We ran r²SCAN+rVV10 on CsCl-type TbMg(100) on top of cubic BeS(100), coincidence cell 2 and found that its shortest interatomic distance across the interface is 2.53 angstrom and its interfacial dipole is -2.76 eV.

When hexagonal NbN(10-12) on top of cubic ZnAl2O4(100), coincidence cell 3 is calculated with r²SCAN+rVV10, the shortest interatomic distance across the interface is 1.88 angstrom and the interfacial dipole is -2.41 eV.

When cubic C(110) on top of orthorhombic SrH2(100) is calculated with r²SCAN+rVV10, the shortest interatomic distance across the interface is 1.11 angstrom.

When bct In(101) on top of hexagonal LaSeF(0001) is calculated with r²SCAN+rVV10, the shortest interatomic distance across the interface is 2.81 angstrom and the interfacial dipole is -0.781 eV.

When Cmcm Ca3VN3(010) on Fd-3m Si(111) is calculated with r²SCAN+rVV10, the shortest interatomic distance across the interface is 1.77 angstrom.

When hexagonal TaS2(0001) on top of B1 LiF(100) is calculated with r²SCAN+rVV10, the shortest interatomic distance across the interface is 2.94 angstrom and the interfacial dipole is -0.178 eV.

We ran r²SCAN+rVV10 on Pnma TiSi(001) on I41/a CaWO4(112) and found that its shortest interatomic distance across the interface is 1.98 angstrom and its interfacial dipole is 0.108 eV.

We ran r²SCAN+rVV10 on tetragonal NbRu(101) on top of cubic BAs(100) and found that its shortest interatomic distance across the interface is 2.09 angstrom.

We ran r²SCAN+rVV10 on P63/mmc Os(10-11) on Pnma YScO3(110) and found that its shortest interatomic distance across the interface is 2.01 angstrom and its interfacial dipole is 2.89 eV.

When hexagonal YSi2(10-10) on top of tetragonal ThOS(001) is calculated with r²SCAN+rVV10, the shortest interatomic distance across the interface is 2.90 angstrom and the interfacial dipole is -0.453 eV.

When hexagonal NbN(10-10) on top of B1 MgO(100) is calculated with r²SCAN+rVV10, the shortest interatomic distance across the interface is 2.07 angstrom and the interfacial dipole is 1.76 eV.

When MgCu2-type ZrW2(100) on top of matlockite-type CaHBr(001) is calculated with r²SCAN+rVV10, the shortest interatomic distance across the interface is 2.77 angstrom and the interfacial dipole is 1.25 eV.

When tetragonal Sn(101) on top of orthorhombic Ca2Sn(100) is calculated with r²SCAN+rVV10, the shortest interatomic distance across the interface is 2.93 angstrom and the interfacial dipole is 1.61 eV.

We ran r²SCAN+rVV10 on pyrochlore Bi2Ru2O7(111) on top of orthorhombic K2Se3(110) and found that its shortest interatomic distance across the interface is 2.44 angstrom and its interfacial dipole is 0.342 eV.

When P-3m1 PtSe2(0001) on P4/nmm LaCuOSe(100) is calculated with r²SCAN+rVV10, the shortest interatomic distance across the interface is 3.13 angstrom and the interfacial dipole is 1.16 eV.

When hexagonal V2AlC(0001) on top of cubic ZnS(111)B, coincidence cell 2 is calculated with r²SCAN+rVV10, the shortest interatomic distance across the interface is 2.29 angstrom and the interfacial dipole is -0.382 eV.

We ran r²SCAN+rVV10 on Pmn21 Cu2ZnSiS4(010) on Cmcm CaPtO3(010) and found that its shortest interatomic distance across the interface is 3.06 angstrom and its interfacial dipole is 1.42 eV.

When Pm-3m MgAg(100) on Pmn21 Cu2HgSiS4(110) is calculated with r²SCAN+rVV10, the shortest interatomic distance across the interface is 2.54 angstrom and the interfacial dipole is -0.715 eV.

When Fm-3m Pt(100) on P212121 BaSiO3(001) is calculated with r²SCAN+rVV10, the shortest interatomic distance across the interface is 2.10 angstrom and the interfacial dipole is 2.64 eV.

We ran r²SCAN+rVV10 on 3C-Ag(110) on top of monoclinic Bi2In4S9(101), coincidence cell 4 and found that its shortest interatomic distance across the interface is 2.49 angstrom and its interfacial dipole is 0.444 eV.

When tetragonal Mn2Au(001) on top of SiC(110) (F-43m) is calculated with r²SCAN+rVV10, the shortest interatomic distance across the interface is 1.98 angstrom and the interfacial dipole is -1.22 eV.

We ran r²SCAN+rVV10 on hcp Er(0001) on top of rhombohedral Bi2Te2Se(0001) and found that its shortest interatomic distance across the interface is 2.92 angstrom and its interfacial dipole is -1.49 eV.

When orthorhombic NiSi(001) on top of cubic Mg3P2(110) is calculated with r²SCAN+rVV10, the shortest interatomic distance across the interface is 2.27 angstrom and the interfacial dipole is 0.887 eV.

When hexagonal HfB2(0001) on top of trigonal BaMg2Sb2(0001) is calculated with r²SCAN+rVV10, the shortest interatomic distance across the interface is 2.93 angstrom and the interfacial dipole is 1.80 eV.